DFT results

| Compound | Symmetry | System | Method | Remark | Result |
|---|---|---|---|---|---|
| Nb2WReS8 | Pmm2 | - | rVV10 | - | lowest optical-branch frequency at the BZ center (negative for an imaginary mode) 25.31 cm^-1 |
| orthorhombic Rh3PtAl4 | Pmmm, No. 47 | - | SevenNet-0 (machine-learned potential) | doubtful: it relaxed to a cell whose proportions differ from the given one's by over 8% | lowest optical-branch frequency at the BZ center (negative for an imaginary mode) 61.66 cm^-1 |
| monoclinic Mn3Mg3Se2Te4 | Cm, No. 8 | - | SevenNet-l3i5 (machine-learned potential) | - | lowest optical-branch frequency at the BZ center (negative for an imaginary mode) 38.93 cm^-1 |
| hexagonal Sc3Rh2Ag3 | P-62m, No. 189 | - | SevenNet-l3i5 (machine-learned potential) | - | lowest optical-branch frequency at the BZ center (negative for an imaginary mode) 56.43 cm^-1 |
| trigonal Li2Ta2SeO3 | P3m1, No. 156 | - | PBEsol | - | lowest optical-branch frequency at the BZ center (negative for an imaginary mode) -85.52 cm^-1 |
| monoclinic Na5NpO6 | C2/m, No. 12 | +1.5% biaxial strain parallel to (100) | PBEsol | - | lowest optical-branch frequency at the BZ center (negative for an imaginary mode) 49.56 cm^-1; mean electronic dielectric constant ε∞ 3.380; directionally averaged long-wavelength refractive index 1.839 |
| orthorhombic CaCd2O3 | Cmmm, No. 65 | - | MACE-MPA-0 (machine-learned potential) | - | lowest optical-branch frequency at the BZ center (negative for an imaginary mode) -181.8 cm^-1 |
| hexagonal LaHI2 | P63/mmc, No. 194 | - | PET-OMat-S+D3(BJ) (machine-learned potential) | - | lowest optical-branch frequency at the BZ center (negative for an imaginary mode) 19.07 cm^-1 |